Crystal; Symmetry; Functional; Remark; Result
Ca2CuAu6; P-3m1; r²SCAN; -; heat of formation -0.52 eV atom⁻¹
Nd5Ni6In11; Cmmm; r²SCAN; -; "modulus of elasticity in shear 44.2 GPa; elastic modulus (E) 113 GPa; Poisson coefficient 0.28; D_calc 8.30 g/cm^3; inverse volume compressibility 84.8 GPa; universal anisotropy factor AU 0.04"
ZrTi2Ru; P4/mmm; r²SCAN; -; "Im ε_inter at ħω = 3 eV 20; Im ε_inter at ħω = 5 eV 9.0"
ScVO2(SeO3)2; P21/c; r²SCAN; -; "mean atoms-in-molecules (AIM) basin volume for Sc 8.6 Å³; mean atoms-in-molecules (AIM) basin volume for V 6.6 Å³; mean atoms-in-molecules (AIM) basin volume for Se 15.8 Å³; mean atoms-in-molecules (AIM) basin volume for O 14.5 Å³"
CaAuIn4; Pmma; r²SCAN; -; "hyperbolic spectral bandwidth Δ(ħω) 0.00 eV; avg. Im ε_inter for λ from 800 to 2500 nm 63"
RbKBeBr4; P21/m; r²SCAN+rVV10 shifted to the HSE06 gap; -; "optical absorption edge at 1 μm⁻¹ (direct transitions only) 6.01 eV; calculated excess of the optical onset over the energy gap 0.21 eV; optical absorption edge at 10 μm⁻¹ (direct transitions only) 6.83 eV; α at 589 nm (direct transitions only) 0.00 per μm; ideal solar cell efficiency for a 0.5 μm thick absorber with direct absorption only 0.0 %"
Nd2CoPtO6; P21/c; r²SCAN+U; -; "ratio of bulk modulus to shear modulus 3.18; longitudinal speed of sound 5.44 km s⁻¹; transverse speed of sound 2.56 km s⁻¹; average sound velocity 2.88 km s⁻¹; ΘD 372 K; theoretical minimum κL 1.1 W/mK"
RaLa3Sc4O11(OH); Pm; r²SCAN; -; "mean atoms-in-molecules (AIM) basin volume for Ra 24.0 Å³; mean atoms-in-molecules (AIM) basin volume for La 18.5 Å³; mean atoms-in-molecules (AIM) basin volume for Sc 8.3 Å³; mean atoms-in-molecules (AIM) basin volume for O 13.6 Å³; mean atoms-in-molecules (AIM) basin volume for H 1.4 Å³"
Zr5Si3S; P63/mcm; r²SCAN; -; "lightness (L*) 75; a* value 1; CIE b* 3; CIELAB chroma 3"
La4IrGa12; Im-3m; r²SCAN; -; cell volume per atom 20.5 A^3/atom
NaLi3NiTeO6; C2; r²SCAN+U; -; "electron effective mass along [101] 0.52 mₑ; electron effective mass along the b axis 0.60 mₑ; electron effective mass along [10−1] 0.68 mₑ"
Fr2TlMo3F12; R-3m; r²SCAN+U; -; "electron effective mass for density of states calculations 1.2 mₑ; effective density of states at the conduction band edge at 300 K 3.5e+19 per cm³; energy offset of the next same-spin conduction band 0.27 eV; E_CBM(opposite spin) − E_CBM 0.13 eV; hole mass 4.2 mₑ; mh* (DOS) 4.6 mₑ"
LaMg2Ga4; Immm; r²SCAN; -; "average net Bader charge per La atom 1.41 e; average net Bader charge per Mg atom 1.50 e; average net Bader charge per Ga atom -1.10 e"
ZrNiGe half-Heusler; -; r²SCAN; -; "mean atoms-in-molecules (AIM) basin volume for Zr 14.0 Å³; mean atoms-in-molecules (AIM) basin volume for Ni 15.4 Å³; mean atoms-in-molecules (AIM) basin volume for Ge 20.8 Å³"
Cr3Ni2Rh3; Immm; r²SCAN; -; worst-axis ρ0λ 31.6 ×10⁻¹⁶ Ω m²
Pd4Au5Bi; C2/m; r²SCAN; -; "dNN(Pd–Bi) 2.71 angstrom; dNN(Pd–Au) 2.73 angstrom; Au–Au nearest-neighbor distance 2.77 angstrom"
tribromoborane; P63/m; r²SCAN+rVV10; -; "in-plane electron effective mass m*ab 1.8 mₑ; me* along c 5.1 mₑ"
BaRh6Ge3Si; P-6m2; r²SCAN; metallic, and in good metals electrons carry most of the heat; "ratio of bulk modulus to shear modulus 2.18; longitudinal speed of sound 5.42 km s⁻¹; transverse speed of sound 2.89 km s⁻¹; average sound velocity 3.23 km s⁻¹; ΘD 383 K; theoretical minimum κL 0.99 W/mK"
C13H16Ru; P-1; r²SCAN+rVV10 shifted to the HSE06 gap; -; "optical absorption edge at 1 μm⁻¹ (direct transitions only) 4.26 eV; calculated excess of the optical onset over the energy gap 0.07 eV; optical absorption edge at 10 μm⁻¹ (direct transitions only) 4.64 eV; α at 589 nm (direct transitions only) 0.00 per μm; ideal solar cell efficiency for a 0.5 μm thick absorber with direct absorption only 0.0 %"
FeNi2Pt3; Cmmm; r²SCAN; -; cell volume per atom 13.4 A^3/atom
CaAg4Sb2; R-3m; r²SCAN; -; "Ca 3d partial density of states at the Fermi level per eV per Ca atom 0.17; Ag 4d partial density of states at the Fermi level per eV per Ag atom 0.018; Sb 5s partial density of states at the Fermi level per eV per Sb atom 0.007; Sb 5p partial density of states at the Fermi level per eV per Sb atom 0.17"
Hf4CuGaC2; P-6m2; r²SCAN; -; "optical reflectivity R at 450 nm 43 %; optical reflectivity R at 550 nm 36 %; optical reflectivity R at 633 nm 51 %; optical reflectivity R at 650 nm 50 %"
WFeP8; P-31c; r²SCAN; -; "W 5d partial density of states at the Fermi level per eV per W atom 0.89; Fe 3d partial density of states at the Fermi level per eV per Fe atom 0.22; P 3p partial density of states at the Fermi level per eV per P atom 0.044"
CoGeF6; R-3; r²SCAN+U; -; "3d orbital population per Co atom (occupied states) 7.1; occupied Co 3d band center relative to the valence band maximum -2.00 eV; 4s orbital population per Ge atom (occupied states) 0.5; occupied Ge 4s band center relative to the valence band maximum -8.94 eV; 4p orbital population per Ge atom (occupied states) 0.7; occupied Ge 4p band center relative to the valence band maximum -6.05 eV"
Li2PdPb; F-43m; HSE; -; calculated bandgap 0.00 eV
La4MgMn3O12; P-1; HSE; -; maximum absolute local magnetic moment on Mn (atomic-sphere integration) 3.25 Bohr magnetons
C10H6O4; P21/c; HSE; -; "calculated min. direct gap 2.54 eV; calculated band gap including spin-orbit coupling 2.51 eV"
Nb3RhN; Cmcm; r²SCAN; -; "lightness (L*) 81; a* value -1; CIE b* 4; CIELAB chroma 4"
Eu3SbN; Pm-3m; r²SCAN+rVV10; -; "magnetic polarization J 1.98 T; spin polarization of the density of states at the Fermi level 95 %"
La2NiRhO6; C2/m; r²SCAN+U; -; "elastic stiffness constant C44 44.2 GPa; elastic stiffness constant C55 75.4 GPa; elastic stiffness constant C66 41.3 GPa; elastic stiffness constant C15 -16.6 GPa; elastic stiffness constant C25 -22.4 GPa; elastic stiffness constant C35 -15.2 GPa"
Ba2Ag3In4Sn; P-4m2; r²SCAN; -; "hyperbolic spectral bandwidth Δ(ħω) 0.00 eV; avg. Im ε_inter for λ from 800 to 2500 nm 34"
SrPd4Si2; P42/mnm; r²SCAN; -; "elastic stiffness constant C11 169 GPa; elastic stiffness constant C12 103 GPa; elastic stiffness constant C13 114 GPa; elastic stiffness constant C33 193 GPa; elastic stiffness constant C44 65.8 GPa; elastic stiffness constant C66 63.4 GPa"